DFT results

HSE06 hybrid DFT gives a Te(Si)-Vac(Si) pair in c-elemental silicon (charge -1, spin 1/2, about Cs symmetry, nucleus: Si with 3 Si at 2.36 to 2.40 Å, with the most spin, mean of 2 alike) a net spin on the atom (in its Voronoi cell) of 0.245 electrons, a net s spin on the atom (in its PAW sphere) of 0.039 electrons and a net p spin on the atom (in its PAW sphere) of 0.075 electrons.